Simulation summary

Ru3NbTaTi (P3m1, trigonal) by DFT-PBEsol → Drude plasma energy (mean over directions) 4.364 eV, Drude plasma energy (in the basal plane) 4.107 eV, Drude plasma energy (along c) 4.838 eV, resistivity times mean free path, ρλ (mean over directions) 8.349 10⁻¹⁶ Ω m², resistivity times mean free path, ρλ (in the basal plane) 9.060 10⁻¹⁶ Ω m², resistivity times mean free path, ρλ (along c) 7.216 10⁻¹⁶ Ω m²
In4Sc3Lu (I4/mmm, tetragonal) by DFT-r2SCAN → lowest optical phonon at the zone centre (negative if imaginary) 37.01 cm⁻¹
Ni5Mn (P-6m2, hexagonal) by DFT-HSE06 → calculated band gap 0.00 eV
Cu4PdSb (F-43m, cubic), under +1.12% shear between [001] and [110] by DFT (LDA) → density of states within about 0.2 eV of the Fermi level 0.376 states/eV per atom, energy relative to the unstrained cell 0.278 meV/atom, shear stress 0.608 GPa